Simulation summary

Within r²SCAN+rVV10, monoclinic BaCaLa2Te4 (P2/m) is found to have a ρλ along the worst axis of 29.3 ×10⁻¹⁶ Ω m².

Within r²SCAN+rVV10, monoclinic C12H10Cl2N2 (P2_1/c) is found to have a formation energy per atom of -0.06 eV/atom.